First-principles data

Formula, Space group, Case, Method, Remark, Result
solid SnBr4, -, "molecular crystal, space group P21/c, 4 formula units per primitive cell", rev-vdW-DF2, this method missed its lab check on differences between like compounds; this functional's sublimation energies depend on the pseudopotentials, static sublimation energy (no vibrations) 67.2 kJ/mol; sublimation enthalpy at 298 K 62.2 kJ/mol; energy to separate the crystal into unrelaxed molecules 67.4 kJ/mol; energy change of a free molecule on relaxing from its shape in the crystal -0.2 kJ/mol
amorphous Al2O3 with 7.2 OH per 100 Å² of surface, -, "reaction benzotriazole → C6H4N3* + H* (by N-H scission), 1.11 nm² cell", optB88-vdW//r²SCAN+rVV10, not checked against measurements; one patch of a glass that a learned potential made; other bonds change too; the slab has a lower form, reaction energy (from the separated reactants to the adsorbed products) -0.97 eV
"CoSi2(111) without adsorbates, its outer trilayer consisting of one Co plane between two Si planes", -, "surface Co atom (bonded to 7 Si, and to Si of the adsorbate; 0.5 Å below the adsorbate-free surface's top heavy atom) beside intact adsorbed SiCl2, coverage 0.91 per nm²", PBEsol ΔSCF on r²SCAN+rVV10 geometries, "its lab check passed, but had no case like this; its calibration, in a metal, may not carry over", "core-level Co 2p3/2 binding energy (from the Fermi level, calibrated to one measured line) 778.60 eV"
amorphous InGaZnO4 with a low mass density of 4.75 g cm⁻³, -, "O atom (bonded to 2 Ga and 1 Zn at 1.85 to 1.93 Å), defect-free, quenched sample 1", LAK on r²SCAN geometries, such values missed their lab check; a learned potential made the glass, quadrupole coupling C_Q of ¹⁷O 4.26 MHz
*CH3O → *HCHO + *H on NbSi2(10-12) (Si-terminated), -, -, RPBE//rev-vdW-DF2, -, activation barrier from the adsorbed reactant 1.65 eV
interstitial O in a stack of amorphous HfO2 between TiN(111) electrodes with 5.2 more O per nm², -, "1.3 Å from the electrode's outer plane at interface 1, 8.6×10¹³ per cm²", hybrid DFT (HSE06), one site in one model; the defect moves or rebonds away from this site; includes a wider rearrangement of the stack; run without spin; not checked against measurements, formation energy at the electrode's Fermi level (against O2 molecules) -5.54 eV
antipolar Pbca Hf0.5Zr0.5O2 (010) slab in vacuum (5 cation layers), -, "indexed on a 10.0 × 5.2 × 5.1 Å cell, Hf and Zr in alternate planes, bare", r²SCAN+rVV10, not checked against measurements, effective coordination number in cation layer 1 (counted from the face with the higher vacuum level) 5.1; effective coordination number in cation layer 2 (counted from the face with the higher vacuum level) 6.7; effective coordination number in cation layer 3 (counted from the face with the higher vacuum level) 6.8; effective coordination number in cation layer 4 (counted from the face with the higher vacuum level) 6.8; effective coordination number in cation layer 5 (counted from the face with the higher vacuum level) 5.1
C, Fd-3m, "Mo on C's site, neutral, 2 unpaired electrons, 1e20 defects/cm³", PBEsol (partly with r²SCAN force constants) + T-matrix and Boltzmann transport, "the same calculation in r2SCAN missed its lab check; leaves out scattering by the defect's spin or reorientation; from a small supercell, whose images affect the defect strongly", mean phonon-defect scattering rate (4 THz) 23 ns⁻¹; mean phonon-defect scattering rate (6 THz) 140 ns⁻¹; mean phonon-defect scattering rate (8 THz) 40 ns⁻¹; mean phonon-defect scattering rate (12 THz) 73 ns⁻¹; mean phonon-defect scattering rate (16 THz) 170 ns⁻¹; mean phonon-defect scattering rate (24 THz) 120 ns⁻¹
Rh3Te4, C2/m, "r2SCAN structure, axes b < c < a", r²SCAN + Boltzmann transport with a constant relaxation time, this method missed its lab check on Hall coefficients for a constant mean free path; a component's sign depends on the scattering that is assumed, ordinary weak-field Hall coefficient at 295 K (negative if electron-like) (averaged over directions) 2.00 ×10⁻¹⁰ m³/C
the gas-phase ion-pair formation e⁻ + GeCl3I → GeCl3⁺ + I⁻ + e⁻, -, -, CCSD(T)//ωB97X-D3(BJ), not checked against measurements, thermochemical threshold energy at 0 K 8.04 eV
"hydrogenation of the surface acac ligand to Hacac* by HCOOH*, leaving HCOO*, on Ir(211)", -, "Hacac: acetylacetone (enol), acac: acetylacetonate", RPBE//rev-vdW-DF2, the saddle is mainly another motion than the bond's breaking, activation barrier from the separately adsorbed reactants 0.43 eV
Sc3PbC, Pm-3m, r2SCAN structure, PBEsol + Boltzmann transport with a constant mean free path, the same calculation in r2SCAN missed its lab check, apparent carrier density from the size of the mean Hall coefficient at 295 K 1.45 ×10²² cm⁻³; Hall mobility at 295 K per nm of mean free path 2.12 cm²/(V s)
the aqueous oxidation of the Ge-Ge bond of GeH(SiH3)2-GeH3 (a cluster model of SiGe) by HO2⁻, -, "3 further explicit waters, etchant at 1 mol/L, multistep oxidation", PBE0-D3(BJ)/SMD//B3LYP-D4, this method missed its lab check; the change with temperature is unreliable; ωB97M-V's barriers for Ge and SiGe are far above those from measured etch rates, "log10 of the Eyring rate per bond in s⁻¹ (80 °C, 1 mol/L of etchant) -5.1"
gaseous Ni(CO)3(py)⁺, -, "doublet, cation of: tricarbonyl(pyridine)nickel", ωB97X-D3(BJ), -, shortest Ni-C distance (center to ligand) 1.962 Å; longest Ni-C distance (center to ligand) 1.968 Å; Ni-N distance 2.021 Å; smallest C-Ni-C angle 100 degrees; largest C-Ni-C angle 116 degrees; smallest C-Ni-N angle 102 degrees
"Si3Ge:Sn (P-4m2, 4.17% of Si sites, [Sn] = 1.5×10²¹ cm⁻³)", -, "ordered alloy, periodic array of neutral dopants, site beside 2 Si and 2 Ge, at the undoped r2SCAN lattice, site symmetry mm2, no spin-orbit coupling", DFT (r2SCAN), not checked against measurements, theoretical band gap of the undoped host 0.553 eV
HF2⁻-mediated Si–N bond breaking in the Si(NHSiH3)F2-NHSiH3 cluster model of silicon nitride in water, -, "3 further explicit waters, etchant at 1 mol/L, associative path", r²SCAN-D4/SMD//B3LYP-D4, this method missed its lab check, "Gibbs energy of the third intermediate relative to the separated reactants (adduct, 25 °C) -32.6 kJ/mol; Gibbs energy of the fourth intermediate relative to the separated reactants (adduct, 25 °C) -36.2 kJ/mol; Gibbs energy of the fourth transition state relative to the separated reactants (Si-N breaks, 25 °C) -24.5 kJ/mol; Gibbs energy of the product complex relative to the separated reactants (25 °C) -73.9 kJ/mol"